{"formula": "AlScMg4Ag2S8", "sg": "Cmmm", "xc": "r2SCAN", "ΔHf [eV atom⁻¹]": -1.37}